First-principles data

compound	space group	case	theory	result
ruthenium aluminum silicide (RuAl₆Si₂)	P6̄2m, #189	(101̄0) surface plane, t_film = 17.5 Å	MS1	density of states within about 0.2 eV of the Fermi energy 0.226 states/eV per atom
chromium carbide (Cr₃C₂)	Cmcm, #63	chromium-site molybdenum (site 2 of 2), 1/18 substitution	DFT (PBEsol)	density of states within about 0.4 eV of the Fermi energy 0.752 states/eV per atom